Calculated properties

formula, space group, system, theory, remark, result
tetragonal Mg2Sc2RhAg3, "I4/mmm, #139", -, PBEsol+DMFT, -, largest paramagnetic-state d-shell local moment at long times 0.044 μB; instantaneous d-shell moment (maximum over sites) 1.107 μB; quasiparticle mass renormalisation 1.013
tetragonal CoNiCu3Al5, "P4mm, #99", -, PBEsol+DMFT, -, largest paramagnetic-state d-shell local moment at long times 0.316 μB; instantaneous d-shell moment (maximum over sites) 1.321 μB
orthorhombic Pd2Se3, "Cmcm, #63", -, PBEsol+DMFT, -, largest paramagnetic-state d-shell local moment at long times 0.029 μB; instantaneous d-shell moment (maximum over sites) 0.806 μB
tetragonal RuNi6Cu, "P4/mmm, #123", -, PBEsol+DMFT, -, largest paramagnetic-state d-shell local moment at long times 0.355 μB; instantaneous d-shell moment (maximum over sites) 1.558 μB
RhAgP2O8, C2/m, -, PBEsol+DMFT, -, largest paramagnetic-state d-shell local moment at long times 0.044 μB; instantaneous d-shell moment (maximum over sites) 1.092 μB
triclinic CrVMoO7, "P-1, #2", -, PBEsol+DMFT, -, largest paramagnetic-state d-shell local moment at long times 2.870 μB; instantaneous d-shell moment (maximum over sites) 3.035 μB
orthorhombic MnPd5, "Amm2, #38", "neutral Pd-site vacancy (V_Pd) (site 1 of 3), 36 atoms per supercell", PBEsol+DMFT, -, largest paramagnetic-state d-shell local moment at long times 4.161 μB; instantaneous d-shell moment (maximum over sites) 4.231 μB
CrGaSe3, Cmc21, -, PBEsol+DMFT, -, largest paramagnetic-state d-shell local moment at long times 3.244 μB; instantaneous d-shell moment (maximum over sites) 3.443 μB
tetragonal TaRuAu, "I4mm, #107", -, PBEsol+DMFT, -, largest paramagnetic-state d-shell local moment at long times 0.115 μB; instantaneous d-shell moment (maximum over sites) 1.488 μB; quasiparticle mass renormalisation 1.129
tetragonal TiBi2, "I4/mcm, #140", -, PBEsol+DMFT, -, largest paramagnetic-state d-shell local moment at long times 0.153 μB; instantaneous d-shell moment (maximum over sites) 1.677 μB; quasiparticle mass renormalisation 1.164
tetragonal spinel ZnV2O4, -, -, PBEsol+DMFT, not the ground state, largest paramagnetic-state d-shell local moment at long times 1.911 μB; instantaneous d-shell moment (maximum over sites) 2.138 μB
wolframite-type nickel molybdate, -, "(001) facet, t_film = 4.9 Å", PBEsol+DMFT, not the ground state, largest paramagnetic-state d-shell local moment at long times 1.833 μB; instantaneous d-shell moment (maximum over sites) 1.890 μB
tetragonal FeCo3Ga2, "P4/mmm, #123", -, PBEsol+DMFT, -, largest paramagnetic-state d-shell local moment at long times 2.525 μB; instantaneous d-shell moment (maximum over sites) 2.748 μB
Nb6IrAu, Pm-3, -, PBEsol+DMFT, -, largest paramagnetic-state d-shell local moment at long times 0.095 μB; instantaneous d-shell moment (maximum over sites) 1.737 μB; quasiparticle mass renormalisation 1.111
hexagonal CoPtNi6, "P-6m2, #187", -, PBEsol+DMFT, -, largest paramagnetic-state d-shell local moment at long times 1.521 μB; instantaneous d-shell moment (maximum over sites) 1.853 μB
A15 Mo3Pt, Pm-3n, "Pd substituting for Mo, 4.17% Pd", PBEsol+DMFT, -, largest paramagnetic-state d-shell local moment at long times 0.145 μB; instantaneous d-shell moment (maximum over sites) 1.794 μB
tetragonal Ba2CoZnN, "P4/mmm, #123", -, PBEsol+DMFT, -, largest paramagnetic-state d-shell local moment at long times 0.634 μB; instantaneous d-shell moment (maximum over sites) 1.640 μB
triclinic MgMnVP2O8F2, "P-1, #2", "neutral P-site vacancy (v_P), 30 atoms per supercell", PBEsol+DMFT, -, largest paramagnetic-state d-shell local moment at long times 3.795 μB; instantaneous d-shell moment (maximum over sites) 3.906 μB
rhombohedral VMo7, "R-3m, #166", -, PBEsol+DMFT, -, largest paramagnetic-state d-shell local moment at long times 0.072 μB; instantaneous d-shell moment (maximum over sites) 1.838 μB
PtNi8, I4/mmm, -, PBEsol+DMFT, -, largest paramagnetic-state d-shell local moment at long times 0.340 μB; instantaneous d-shell moment (maximum over sites) 1.048 μB; quasiparticle mass renormalisation 2.202
Ni3Sb, Pm-3n, "neutral Sb vacancy, 32-atom cell", PBEsol+DMFT, -, largest paramagnetic-state d-shell local moment at long times 0.263 μB; instantaneous d-shell moment (maximum over sites) 1.008 μB
cubic ScTaFe4, "F-43m, #216", -, PBEsol+DMFT, -, largest paramagnetic-state d-shell local moment at long times 0.895 μB; instantaneous d-shell moment (maximum over sites) 2.012 μB
cubic perovskite BaNbO3, -, -, PBEsol+DMFT, -, largest paramagnetic-state d-shell local moment at long times 0.209 μB; instantaneous d-shell moment (maximum over sites) 1.489 μB
Mo2Co3Pt4, C2/m, -, PBEsol+DMFT, -, largest paramagnetic-state d-shell local moment at long times 0.826 μB; instantaneous d-shell moment (maximum over sites) 1.788 μB; quasiparticle mass renormalisation 1.776